formula & symmetry & case & method & cell parameter a [angstrom] & unit-cell parameter c [angstrom] & density [g cm⁻³] & ⟨d$_{NN}$⟩ [angstrom] & smallest first-neighbour distance of indium [angstrom] & longest In bond length in the first coordination shell [angstrom] \\
\hline
Co1 In2 Ni1 & P4/mmm & -2.4% biaxial strain in the (001) plane & DFT (PBEsol) & 3.034 & 6.362 & 9.844 & 2.667 & 2.663 & 2.679 \\